First-principles data

Crystal	Symmetry	Method	Result
rhombohedral Sn	R-3	WC	electronic density of states near the Fermi level (within about 0.2 eV) 0.226 states/eV per atom
Cd	Fm-3m	DFT (PBEsol)	electronic density of states near the Fermi level (within about 0.2 eV) 0.376 states/eV per atom; elastic modulus C11 86.43 GPa; elastic modulus C12 46.71 GPa; elastic modulus C44 -0.57 GPa